Calculated properties

single gas-phase pair of neutral Zn and Sb atoms, lowest-lying state found, unrestricted orbitals | scalar-relativistic r2SCAN | number of unpaired electrons (n_α − n_β) at r = 1.4 Å: 1 | number of unpaired electrons (n_α − n_β) at r = 1.5 Å: 1 | number of unpaired electrons (n_α − n_β) at r = 1.6 Å: 1 | number of unpaired electrons (n_α − n_β) at r = 1.8 Å: 1 | number of unpaired electrons (n_α − n_β) at r = 2 Å: 1 | number of unpaired electrons (n_α − n_β) at r = 2.2 Å: 1
amorphous In-Ga-Zn-O (In:Ga:Zn = 1:3:6), O atom (bonded to 4 Zn; 3.38 Å from the defect) at an O vacancy (charge +2; the missing O was bonded to 1 Ga and 3 Zn; nearest metals Zn at 1.9 Å, Zn at 2.4 Å, Ga at 2.8 Å, Zn at 3.0 Å and Zn at 3.1 Å) | r²SCAN (remark: such values missed their lab check; a learned potential made the glass) | ¹⁷O quadrupolar coupling constant C_Q: 1.66 MHz | asymmetry parameter of the nuclear quadrupole interaction: 0.77